First-principles data

N1 Sc2 (No. 186); HSE06; lowest optical phonon at the zone centre (negative if imaginary): 63.62 cm⁻¹
Bi1 Sb3 Se1 Te5 (No. 160); rVV10; lowest optical phonon at the zone centre (negative if imaginary): 18.37 cm⁻¹